rev-vdW-DF2 run on CuSnO2 (P4mm, tetragonal), freestanding sheet, 2 layers finished: mean nearest-neighbour distance = 2.021 Å, geometric thickness (center to center of the outermost atoms) = 6.050 Å, average layer spacing d_avg = 4.478 Å
DFT (PBEsol) run on Na3YCl6 (R-3), (11-20) surface, 14.1 Å film finished: mean nearest-neighbour distance = 2.627 Å, slab thickness between the outermost nuclei = 12.89 Å, minimum interatomic distance = 2.509 Å
DFT (PBEsol) run on CdIn2, (001)-oriented slab, about 8 Å thick ({111} on the underlying cubic axes), with Sn for the outermost In finished: mean nearest-neighbour distance = 3.076 Å, geometric thickness (center to center of the outermost atoms) = 4.913 Å, distance from a substituted site to the nearest host atom in the film = 3.076 Å
r2SCAN meta-GGA run on α-cristobalite GeO2 (P41212), (001) surface, 7.2 Å film finished: mean nearest-neighbour distance = 1.705 Å, slab thickness between the outermost nuclei = 6.346 Å, minimum interatomic distance = 1.623 Å
DFT (PBEsol) run on hcp Fe (P63/mmc), (11-20) surface, 6.1 Å film (remark: doubtful) finished: mean nearest-neighbour distance = 2.318 Å, slab thickness between the outermost nuclei = 4.655 Å, minimum interatomic distance = 2.312 Å
r2SCAN meta-GGA run on CaPtGa (010) surface (Pnma, orthorhombic), 6.6 Å film finished: mean nearest-neighbour distance = 2.652 Å, slab thickness between the outermost nuclei = 4.354 Å, minimum interatomic distance = 2.519 Å
r2SCAN meta-GGA run on LaRhGe3 (100) surface (I4mm, tetragonal), 4.4 Å film finished: mean nearest-neighbour distance = 2.611 Å, slab thickness between the outermost nuclei = 2.630 Å, minimum interatomic distance = 2.448 Å
DFT (PBEsol) run on WP (P-6m2), (11-20) surface, 8.0 Å film finished: mean nearest-neighbour distance = 2.413 Å, slab thickness between the outermost nuclei = 6.791 Å, minimum interatomic distance = 2.375 Å
DFT (PBE) run on ordered Mg0.5Cd0.5Te (11-20) surface (R3m, rhombohedral), 9.3 Å film finished: mean nearest-neighbour distance = 2.780 Å, slab thickness between the outermost nuclei = 7.470 Å, minimum interatomic distance = 2.759 Å
DFT (PBEsol) run on Au (gold), (111) facet, 9.4 Å film finished: mean nearest-neighbour distance = 2.891 Å, slab thickness between the outermost nuclei = 7.096 Å, minimum interatomic distance = 2.880 Å
DFT (PBEsol) run on ZrLiSiAs (100) surface (P4/nmm, tetragonal), 5.4 Å film finished: mean nearest-neighbour distance = 2.560 Å, slab thickness between the outermost nuclei = 4.710 Å, minimum interatomic distance = 2.483 Å
DFT (PBEsol) run on CoCuSi4 (11-20) surface (R-3m, rhombohedral), 3.8 Å film finished: mean nearest-neighbour distance = 2.314 Å, slab thickness between the outermost nuclei = 2.312 Å, minimum interatomic distance = 2.290 Å
r2SCAN meta-GGA run on TlBS3 (010) surface (P21/c, monoclinic), 17.6 Å film finished: mean nearest-neighbour distance = 2.162 Å, slab thickness between the outermost nuclei = 15.69 Å, minimum interatomic distance = 1.900 Å
DFT (PBEsol) run on monoclinic zirconium oxide (010) surface, 10.4 Å film finished: mean nearest-neighbour distance = 2.027 Å, slab thickness between the outermost nuclei = 9.402 Å, minimum interatomic distance = 1.907 Å
DFT (PBEsol) run on In6P3SbAs2 (P31m), (10-10) surface, 19.2 Å film finished: mean nearest-neighbour distance = 2.574 Å, slab thickness between the outermost nuclei = 17.81 Å, minimum interatomic distance = 2.488 Å
PBE+D3(BJ) run on ZrSeTe (P3m1, trigonal), freestanding sheet, 2 layers finished: mean nearest-neighbour distance = 2.752 Å, geometric thickness (center to center of the outermost atoms) = 9.781 Å, average layer spacing d_avg = 6.363 Å